Calculations on tetragonal Pt3RuSr2Si4 (P-4m2) with PET-OMat-S (machine-learned potential) (remark: without LO-TO splitting) yield a highest optical phonon frequency at Γ of 366 cm^-1.
Calculations on hexagonal InTi4C2O (P-6m2) with DFT (PBEsol) (remark: without LO-TO splitting) yield a highest optical phonon frequency at Γ of 681 cm^-1.
With DFT (PBEsol), we obtain for monoclinic InPd5 (C2/m) (remark: without LO-TO splitting) a highest optical phonon frequency at Γ of 220 cm^-1.
Calculations on tetragonal Li2MgSiS4 (I-42m) with N12 (remark: without LO-TO splitting) yield a highest optical phonon frequency at Γ of 539 cm^-1.
Calculations on tetragonal AlPt8 (I4/mmm) with SevenNet-0 (machine-learned potential) (remark: without LO-TO splitting) yield a highest optical phonon frequency at Γ of 137 cm^-1.
Calculations on rhombohedral In4GaAs4Bi (R3m) with PET-OMAD-S (machine-learned potential) (remark: without LO-TO splitting) yield a highest optical phonon frequency at Γ of 237 cm^-1.
Calculations on L10 CoPt (P4/mmm) with MACE-MPA-0 (machine-learned potential) (remark: without LO-TO splitting) yield a highest optical phonon frequency at Γ of 190 cm^-1.
Calculations on hcp lutetium (+1.5% uniaxial deformation along [11-20], cell otherwise fixed) with r2SCAN meta-GGA (remark: without LO-TO splitting) yield a highest optical phonon frequency at Γ of 127 cm^-1.
Calculations on hexagonal GaNi2Ca (P63/mmc) with DFT (PBEsol) (remark: without LO-TO splitting) yield a highest optical phonon frequency at Γ of 277 cm^-1.
Calculations on Ga3Al5N7P (P3m1) with PET-MAD-S 1.6 (machine-learned potential) (remark: without LO-TO splitting) yield a highest optical phonon frequency at Γ of 829 cm^-1.
With DFT (PBEsol), we obtain for tetragonal AlCuMg2Te4 (I-42m) (remark: without LO-TO splitting) a highest optical phonon frequency at Γ of 300 cm^-1.
Calculations on hexagonal AlRhMg2 (P63/mmc) with PET-OMat-S (machine-learned potential) (remark: without LO-TO splitting) yield a highest optical phonon frequency at Γ of 337 cm^-1.
Calculations on monoclinic Al3Cu2CoNbScLi (Pm) with PET-OMat-S (machine-learned potential) (remark: without LO-TO splitting) yield a highest optical phonon frequency at Γ of 364 cm^-1.
With DFT (PBEsol), we obtain for trigonal Hg2YbP2 (P-3m1) (remark: without LO-TO splitting) a highest optical phonon frequency at Γ of 231 cm^-1.
Calculations on rhombohedral CoRu3Sc2 (R-3m) with r2SCAN meta-GGA (remark: without LO-TO splitting) yield a highest optical phonon frequency at Γ of 312 cm^-1.
Calculations on Co3Pt2Pd2Ni (P-4m2) with MACE-MPA-0 (machine-learned potential) (remark: without LO-TO splitting) yield a highest optical phonon frequency at Γ of 216 cm^-1.
Calculations on monoclinic HgSnPb2Se4 (P2/m) with MACE-MPA-0 (machine-learned potential) (remark: without LO-TO splitting) yield a highest optical phonon frequency at Γ of 136 cm^-1.
Calculations on Ti2W5 (C2/m) with PET-OMat-S (machine-learned potential) (remark: without LO-TO splitting) yield a highest optical phonon frequency at Γ of 270 cm^-1.
Calculations on monoclinic ordered Ga0.8Al0.2Sb (Cm) with PET-MAD-S 1.6 (machine-learned potential) (remark: without LO-TO splitting) yield a highest optical phonon frequency at Γ of 320 cm^-1.
With SevenNet-0 (machine-learned potential), we obtain for orthorhombic NiFePt2 (Imm2) (remark: without LO-TO splitting) a highest optical phonon frequency at Γ of 208 cm^-1.
With DFT-LDA, we obtain for tetragonal BiSnAu (I4mm) (remark: without LO-TO splitting) a highest optical phonon frequency at Γ of 116 cm^-1.
Calculations on tetragonal NiRh8 (I4/mmm) with SevenNet-l3i5 (machine-learned potential) (remark: without LO-TO splitting) yield a highest optical phonon frequency at Γ of 203 cm^-1.
Calculations on monoclinic In2AlCu3Pt6 (C2/m) with DFT (PBEsol) (remark: without LO-TO splitting) yield a highest optical phonon frequency at Γ of 297 cm^-1.
With DFT (PBEsol), we obtain for hexagonal Zn4In6Sr (P-6m2) (remark: without LO-TO splitting) a highest optical phonon frequency at Γ of 159 cm^-1.